Simulation summary

We ran optPBE-vdW on CrMn2Ni in P4/mmm (+1.5% uniaxial strain along [100], other dimensions held) (remark: doubtful) and found that its density of states within about 0.2 eV of the Fermi energy is 0.888 states/eV per atom, its average v_F is 2.182 10⁵ m/s, its spin polarization ratio near the Fermi energy is -47.79 %, its largest local magnetic moment (spin contribution) is 2.772 Bohr magnetons, its energy difference ΔE with respect to the unstrained lattice is 1.320 meV/atom and its uniaxial stress σ (positive in tension) is 2.497 GPa.

We ran WC on monoclinic Ru1 Ta1 W2 in No. 12 and found that its density of states within about 0.2 eV of the Fermi energy is 0.749 states/eV per atom and its average v_F is 4.792 10⁵ m/s.

We ran optB86b-vdW on cubic Au1 Pd1 Sc1 Sn1 in No. 216 and found that its density of states within about 0.2 eV of the Fermi energy is 0.418 states/eV per atom and its average v_F is 6.463 10⁵ m/s.

We ran LDA on cubic Cd1 Cu4 Sc1 in No. 216 and found that its density of states within about 0.2 eV of the Fermi energy is 0.489 states/eV per atom.